DFT results

* zirconium(IV) fluoride (ZrF4) in P21/c: r2SCAN average electron effective mass 2.90 m0
* YHf4N6 in Cmcm: r2SCAN intraband plasma frequency 3.05 eV, rms electron group velocity at EF 6.78 ×10⁵ m/s, ρ0λ product 38.9 ×10⁻¹⁶ Ω m², ħω_p,min 1.68 eV, largest intraband plasma frequency 4.63 eV, ρλ product along the best axis 18.0 ×10⁻¹⁶ Ω m²
* Sr2Pd7In12 in P-6: r2SCAN average Bader charge of Sr 1.41 e, average Bader charge of Pd -0.89 e, average Bader charge of In 0.29 e
* HgGaSbTe in R3m: r2SCAN+rVV10 tellurium 5p band centre (filled states only, Fermi level at zero) -2.73 eV